r²SCAN predicts that an ordered alloy with As on 1 of 32 Si sites in Si [Fd-3m] (neutral Si31As cell of symmetry I-43m, in shear on (111) along [11-2], other stresses relaxed) has a strain perpendicular to the slip plane at a shear strain of 1.4% of 0.0 %, a strain perpendicular to the slip plane at a shear strain of 3.5% of 0.0 %, a strain perpendicular to the slip plane at a shear strain of 7% of 0.3 %, a strain perpendicular to the slip plane at a shear strain of 10.5% of 0.5 %, a strain perpendicular to the slip plane at a shear strain of 14% of 0.5 % and a strain perpendicular to the slip plane at a shear strain of 17.5% of 0.6 %.

r²SCAN gives GaAs [F-43m] (in shear on (001) along [110], other stresses relaxed) a strain perpendicular to the slip plane at a shear strain of 21% of 3.7 %, a strain perpendicular to the slip plane at a shear strain of 24.5% of 4.7 %, a strain perpendicular to the slip plane at a shear strain of 28% of 5.9 %, a strain perpendicular to the slip plane at a shear strain of 31.5% of 7.3 % and a strain perpendicular to the slip plane at a shear strain of 35% of 11.3 %.